Formula  Case  Method  Remark  Result
a regular In-O bond near the interface of Al2O3 on cation-terminated In0.5Ga0.5As(001)  0.5 Å into the amorphous Al2O3 from interface 1, the upper cation-terminated (001) face of In0.5Ga0.5As against Al2O3, total charge 0, reaction: In-O + H2O → In-OH + H-O  r²SCAN  one path at one site in one model; the products have a lower arrangement; not checked against measurements  reverse activation energy 0.66 eV; energy of the final state relative to the initial state -0.19 eV
clean β-Mo₂N(001) surface  etch step *NH + HBr(g) → Br (on 3 Mo) + *NH-H (HBr splitting its H-Br bond; once the site has reacted with 1 HBr), 1.44 nm² cell  RPBE//r2SCAN+rVV10  not checked against measurements; a barrierless path may exist; a higher saddle may lie on the way; a lower path may exist; its electronic state is in doubt; r2SCAN+rVV10's magnetism here may be an artefact; the saddle covers only a later part of the step; the saddle covers only part of the step; the surface is metastable, as it has a lower form  reverse activation energy 0.88 eV
Si0.5Ge0.5(100)-(2×1), with one Cl on each dimer atom  etch step (*Si)SiCl3 + HCl(g) → *SiH + SiCl4(g) (HCl breaking the last Si-Si back bond; once the site has reacted with 2 HCl), at the Si that starts bonded to Cl at 2.04, Cl at 2.04, Cl at 2.04 and Si at 2.38 Å, whose 2.38 Å bond breaks, 1.22 nm² cell  RPBE//r2SCAN+rVV10  r2SCAN+rVV10 missed its lab check on barriers; a higher saddle may lie on the way; a lower path may exist; includes the strain of a crowded layer; may include the relief of strain in an etched pit; one random arrangement of the alloy  reverse activation energy relative to the adsorbed products 4.49 eV
silicon (100)-(2×1) with a single iodine on each dimer atom  etch step (*Si)2(*SiI)SiI + HI(g) → (*Si)2SiI2 + *SiHI (HI breaking the Si-Si dimer bond), 1.18 nm² cell  HSE06-D3(BJ)//r2SCAN+rVV10  r2SCAN+rVV10 missed its lab check on barriers; a lower path may exist; includes the strain of a crowded layer  reverse activation energy 0.84 eV
germanium (100) surface in the 2×1 reconstruction with one bromine atom at each end of every dimer  etch step (*Ge)GeBr3 + HBr(g) → *GeH + GeBr4(g) (HBr breaking the last Ge-Ge back bond; once the site has reacted with 2 HBr), 1.28 nm² cell  rev-vdW-DF2//r2SCAN+rVV10  r2SCAN+rVV10 missed its lab check on barriers; a barrierless path may exist; a higher saddle may lie on the way; includes the strain of a crowded layer; may include the relief of strain in an etched pit; the saddle covers only a later part of the step; the saddle covers only part of the step  reverse activation energy relative to the adsorbed products 1.55 eV
clean GaN(101̄0) surface  reaction Mg(C5H5)2(g) → MgC5H5* + C5H5* (dissociative adsorption; MgC5H5 goes to the N atom and C5H5 to the Ga atom) at two top atoms that face each other across a trough (bare Ga and bare N), 1.32 nm² cell  rev-vdW-DF2//r2SCAN+rVV10  r2SCAN+rVV10 missed its lab check on barriers; a higher saddle may lie on the way; a lower path may exist; crowded by its periodic images; the saddle covers only a later part of the step; the saddle covers only part of the step  reverse activation energy 0.16 eV
a-Si₃N₄ surface model with 4.3 NH₂ sites and 4.3 NH sites per nm²  etch step (*N)3Si(NH2) + HCl(g) → (*N)3SiCl + NH3(g) (HCl replacing NH2), at the Si that starts bonded to N at 1.72, N at 1.75, N at 1.77 and N at 1.77 Å, whose 1.72 Å bond breaks, 1.16 nm² cell  rev-vdW-DF2//r2SCAN+rVV10  r2SCAN+rVV10 missed its lab check on barriers; a higher saddle may lie on the way; its edge-sharing tetrahedra may be unusually reactive; one patch of a glass that a learned potential made; one site of one small amorphous model; the saddle covers only a later part of the step; the saddle covers only part of the step; the surface is metastable, as it has a lower form  reverse activation energy relative to the adsorbed products 1.36 eV
fluorine-covered α-cristobalite SiO₂(101) at 4.9 F atoms/nm²  etch step (*O)2SiF2 + HF(g) + NH3(g) → (*O)SiF3 + *OH + NH3(g) (HF breaking the Si-O back bond, with NH3 as the proton's relay; once the site has reacted with 1 HF), 1.63 nm² cell  RPBE//r2SCAN+rVV10  r2SCAN+rVV10 missed its lab check on barriers; a barrierless path may exist; a higher saddle may lie on the way; the saddle covers only a later part of the step; the saddle covers only part of the step  reverse activation energy relative to the adsorbed products 0.28 eV
native O atom near the interface of HfO₂ on Si(001)  1.2 Å into the amorphous HfO2 from interface 2, the lower (001) face of Si against HfO2, total charge +1, reaction: H in a bond of the channel → H on the interface's O  HISS  one path at one site in one model; not checked against measurements  reverse activation energy 2.08 eV
threefold-coordinated Si atom with one dangling bond and three Si neighbours, near the interface between Al₂O₃ and Si(001)  0.5 Å into the Si from interface 2, the lower (001) face of Si against Al2O3, total charge 0, reaction: among the atoms of Si• + HCl, a step that breaks O-H  r²SCAN  one path at one site in one model; a more direct path may be much lower; more than one step, with one saddle converged; the path dips below its end; not checked against measurements  reverse activation energy 0.34 eV
Si DB backed by three O atoms near the Si₀.₇₅Ge₀.₂₅(110)/SiO₂ interface, Si₀.₇₅Ge₀.₂₅ strained to Si  4.3 Å into the amorphous SiO2 from interface 2, total charge 0, reaction: Si-H + HCl → Si-Cl + H2  RPBE  one path at one site in one model; not checked against measurements  reverse activation energy 2.49 eV
H-passivated Si(001)-(2×1) with one C atom immediately below the reaction site  reaction BH3(g) + H* → BH2* + H2(g) (exchange with a surface group; the two bonds swap partners) at a surface Si atom, 2.36 nm² cell  rev-vdW-DF2//r2SCAN+rVV10  not checked against measurements; a barrierless path may exist; a higher saddle may lie on the way; the saddle covers only a later part of the step; the saddle covers only part of the step; the saddle may be that of another motion  reverse activation energy from the adsorbed products 0.16 eV
bare TiN(100) surface  etch step *NH2 + *NH → *N + NH3(g) (NH3 forming from NH2 and a neighbouring NH; once the site has reacted with 3 HF), 1.16 nm² cell  RPBE//r2SCAN+rVV10  not checked against measurements; a higher saddle may lie on the way; its electronic state is in doubt; the initial surface may have a lower form; the reference surface relaxed to a lower form; the saddle covers only a later part of the step; the saddle covers only part of the step  reverse activation energy from the adsorbed products 1.59 eV
hydroxylated monoclinic HfO₂ (1̄11) with terminal and bridging OH densities of 2.3 and 2.3 nm⁻² respectively  reaction O-SiH3* + H2O → O-SiH2(OH)* + H2 (co-reactant's ligand exchange; following O-H* + SiH3(NiPr2) → O-SiH3* + HNiPr2; the grafted Si is bonded to two O of the surface), 1.31 nm² cell  r2SCAN+rVV10  this method missed its lab check on barriers; a higher saddle may lie on the way; a state may be no true minimum; the barrier may be largely the molecule's release from another site  reverse activation energy relative to the adsorbed products 1.60 eV
bare (110) surface of GaAs  etch step *GaF + F2(g) → *GaF-F + F (on 1 As), where F is shared with Ga (F2 splitting its F-F bond; once the site has reacted with 1 F2), 1.35 nm² cell  HSE06-D3(BJ)//r2SCAN+rVV10  not checked against measurements; a barrierless path may exist; a higher saddle may lie on the way; a lower path may exist; the molecule first splits at other atoms; the saddle covers only a later part of the step; the saddle covers only part of the step  reverse activation energy 0.01 eV
•Si≡(Ge,O,Si) dangling bond near the interface of the HfO₂/SiO₂/Si₀.₅Ge₀.₅(001) stack with the Si₀.₅Ge₀.₅ strained to Si  0.4 Å into the Si0.5Ge0.5 from interface 4, the lower (001) face of Si0.5Ge0.5 against SiO2, total charge 0, reaction: Si-H + H2O → Si-OH + H2  r²SCAN  one path at one site in one model; the products have a lower arrangement; not checked against measurements  reverse activation energy 1.43 eV; energy of the final state relative to the initial state 0.95 eV
silicon dangling bond with two Si neighbors and one O neighbor, near the interface between Si(001) and HfSiO₄  0.7 Å into the Si from interface 1, the upper (001) face of Si against HfSiO4, total charge -1, reaction: Si-H → H in one of that atom's back bonds  r²SCAN  one path at one site in one model; the end is hardly a minimum; a carrier stays in the bands, so the reacting atoms have another charge; the same calculation in HSE06 missed its lab check  reverse activation energy 0.02 eV; energy of the final state relative to the initial state 1.91 eV
a regular O atom near the interface of amorphous SiO2 on β-Ga2O3(-201)  0.4 Å into the amorphous SiO2 from interface 1, total charge +1, reaction: O-H → H on another O, sought towards the channel's middle  HSE06  one path at one site in one model; not checked against measurements  reverse activation energy 0.45 eV
bare InAs(110) surface  etch step *InF + F2(g) → *InF-F + F (on 1 As), where F is shared with In (F2 splitting its F-F bond; once the site has reacted with 1 F2), 1.57 nm² cell  HSE06-D3(BJ)//r2SCAN+rVV10  not checked against measurements; a barrierless path may exist; a higher saddle may lie on the way; a lower path may exist; the saddle covers only a later part of the step; the saddle covers only part of the step  reverse activation energy 0.04 eV
dangling bond of O3≡Ge• type near the Ge(110)/GeO₂ interface  2.0 Å into the amorphous GeO2 from interface 2, total charge 0, reaction: Ge• + H2 → Ge-H + H  RPBE  one path at one site in one model; an end point may not be fully relaxed; the end is hardly a minimum; not checked against measurements  reverse activation energy 0.04 eV; energy of the final state relative to the initial state 1.49 eV
monolayer WSe₂ sheet  etch step O3(g) → O (on 1 Se) + O2 (near the surface, with no covalent bond to it) (O3 breaking its O-O bond), 1.51 nm² cell  r2SCAN+rVV10  not checked against measurements; a spin crossing wasn't calculated; its electronic state is in doubt  reverse activation energy 1.84 eV
diamond(100)-(2×1) with each dimer atom capped by one H  etch step (*C)2(*CH)CH + HCl(g) → (*C)2CHCl + *CH2 (HCl breaking the C-C dimer bond), 1.01 nm² cell  rev-vdW-DF2//r2SCAN+rVV10  r2SCAN+rVV10 missed its lab check on barriers; a higher saddle may lie on the way; the saddle covers only a later part of the step; the saddle covers only part of the step  reverse activation energy 0.31 eV
otherwise adsorbate-free InN(112̄0) surface  reaction NH3(g) + H* → NH2* + H2(g) (exchange with a surface group; the molecule's H atom bonds to the surface group's H atom, and the rest of the molecule stays on the surface) at a surface In atom, 1.40 nm² cell  rev-vdW-DF2//r2SCAN+rVV10  not checked against measurements; a higher saddle may lie on the way; a lower path may exist; the barrier may be largely the molecule's release from another site; the saddle covers only a later part of the step; the saddle covers only part of the step  reverse activation energy from the adsorbed products 0.07 eV
Ge dangling bond backed by two Si and one Ge near the interface of SiO₂ on relaxed Si₀.₅Ge₀.₅(001)  0.5 Å into the Si0.5Ge0.5 from interface 2, total charge +1, reaction: Ge-H + H in a bond of the channel → bare Ge + H2  r²SCAN  one path at one site in one model; the same calculation in HSE06 missed its lab check  reverse activation energy 0.57 eV